| Formula | Symmetry | System | Theory | Remark | Result |
|---|---|---|---|---|---|
| YScCuAg intermetallic | F-43m | at the lattice parameters of YScAuAg | optB88-vdW | - | density of states within about 0.2 eV of the Fermi energy 0.711 states/eV per atom; average electron speed at the Fermi level 4.336 10⁵ m/s |
| Pb₇S₂SeTe₄ | R3m | - | r2SCAN | - | ΔEf -0.57 eV atom⁻¹ |
| MgIr₃ intermetallic | Imm2 | -2.25% (001) biaxial strain | HSEsol | - | theoretical VBM–CBM gap 0.00 eV |
| La8AgAuAl2 | I4/mmm | +1.5% shear strain between [100] and [001] | PBEsol | without LO-TO splitting | ω_max(Γ) 225 cm^-1 |